Computed values

With DFT (PBEsol), we obtain for the (21-33) twin boundary in hcp Hf (remark: not checked against measurements; may depend on the cell's size) a work of separation of 3.41 J/m².
Calculations on the bcc Mo(110)–fcc Cu(111) heterointerface (interfacial F, Γ = 7.8 atoms/nm²) (layers listed bottom to top, 11:14 commensurate supercell, up to 1.7% strain, close-packed directions misaligned by 4° between successive crystals) with r2SCAN meta-GGA (remark: this method missed its lab check; an idealized interface) yield a work of separation (at the weakest cut) of 1.74 J/m².
With DFT (PBEsol), we obtain for the (10-15) twin boundary in WC-type TaN (remark: not checked against measurements) a work of separation of 4.95 J/m².
With r2SCAN meta-GGA, we obtain for the Σ3 (55-4)/(-1-18)[1-10] asymmetric tilt grain boundary in bcc Ta (remark: not checked against measurements) a work of separation of 5.10 J/m².
Calculations on the bcc W(110)/W(110) interface with 3.5 × 10¹⁴ H atoms/cm² between the two sides (from bottom to top, no twist between close-packed directions) with DFT (PBEsol) (remark: the same calculation in r2SCAN missed its lab check; an idealized interface) yield a work of separation (at the weakest cut) of 6.21 J/m².
With RPBE, we obtain for the bcc Mo(001) / 3.4 O atoms per nm² / bcc Mo(001) junction (listed from the bottom up, close-packed rows parallel) (remark: the same calculation in r2SCAN missed its lab check; an idealized interface) a work of separation (at the weakest cut) of 4.39 J/m².
Calculations on the (211) twin plane in monoclinic HfO2 with HSE06 hybrid DFT (remark: not checked against measurements; may depend on the cell's size) yield a work of separation of 1.85 J/m².
With r2SCAN meta-GGA, we obtain for the Σ15 (5-12)[11-2] symmetric tilt grain boundary in fcc Rh (remark: not checked against measurements) a work of separation of 3.99 J/m².
Calculations on the Σ59 (7-13)[11-2] symmetric tilt grain boundary in rock-salt ZrN with RPBE (remark: not checked against measurements) yield a work of separation of 1.63 J/m².
With HSE06 hybrid DFT, we obtain for the Σ9 (221)[1-10] symmetric tilt grain boundary in diamond-cubic C (remark: not checked against measurements) a work of separation of 8.76 J/m².
With RPBE, we obtain for the Σ73 (981)[-111] symmetric tilt grain boundary in fcc Ir (remark: not checked against measurements; a lower structure may exist) a work of separation of 3.92 J/m².
Calculations on the Σ21 (111) twist grain boundary in diamond-cubic Si with DFT (PBEsol) (remark: not checked against measurements; the cut leaves faces that lie above the crystal's plain ones) yield a work of separation of 2.62 J/m².
Calculations on the Σ17 (410)[001] symmetric tilt grain boundary in fluorite CoSi2 with r2SCAN meta-GGA (remark: not checked against measurements; may include another fault beside the boundary; a lower structure may exist) yield a work of separation of 3.36 J/m².
With RPBE, we obtain for the coincidence interface of Si-terminated CoSi2(111) with Al-terminated α-Al2O3(0001) (lattices matched 7:4 by surface cells, in-plane rotation 19.1°, Al2O3 lattice strained to fit by 4.5% and 4.5%) (remark: the same calculation in r2SCAN missed its lab check; an idealized interface; the partner is strained, as a thick film wouldn't be; its electronic or magnetic state is unsure; a thicker oxide gives another form and work of separation) a work of separation (each face keeping its interfacial atoms) of 0.43 J/m².
With r2SCAN meta-GGA, we obtain for the Σ43 (335)[1-10] symmetric tilt grain boundary in CsCl-type RhAl (remark: not checked against measurements) a work of separation of 3.28 J/m².
With HSE06 hybrid DFT, we obtain for the β-Ga2O3 (-101)-TB (remark: not checked against measurements) a work of separation of 1.50 J/m².
Calculations on fcc Cu Σ5 (210)[001] symmetric tilt grain boundary with r2SCAN meta-GGA (remark: not checked against measurements) yield a work of separation of 2.86 J/m².
With DFT (PBEsol), we obtain for the Σ83 (735)[11-2] symmetric tilt grain boundary in diamond-cubic Ge (remark: not checked against measurements; may depend on the cell's size) a work of separation of 1.53 J/m².
Calculations on the (501)[010] symmetric tilt grain boundary in θ-CuAl2 with DFT (PBEsol) (remark: not checked against measurements) yield a work of separation of 2.58 J/m².
Calculations on the (1 1 12)[1-10] symmetric tilt GB in C11b-structured WSi2 with r2SCAN meta-GGA (remark: not checked against measurements) yield a work of separation of 2.84 J/m².
With r2SCAN meta-GGA, we obtain for the B20 CoSi(001)/O/B20 CoSi(001) junction with 15.6 O atoms/nm² (from bottom to top, no twist between close-packed directions) (remark: this method missed its lab check; an idealized interface; the parted faces rebuild; a lower structure may exist) a work of separation (at the weakest cut) of 1.12 J/m².
With r2SCAN meta-GGA, we obtain for the Σ31 (7-32)[11-2] symmetric tilt grain boundary in CsCl-type IrAl (remark: not checked against measurements) a work of separation of 3.44 J/m².
With DFT (PBEsol), we obtain for a Σ67 (337) symmetric tilt grain boundary with a [1-10] tilt axis in fcc aluminum (remark: not checked against measurements; a lower structure may exist; the work of separation may be too high; may depend on the cell's size) a work of separation of 1.85 J/m².
With RPBE, we obtain for the Σ3 (11-1)/(-1-15)[1-10] asymmetric tilt grain boundary in rock-salt TiC (remark: not checked against measurements) a work of separation of 3.52 J/m².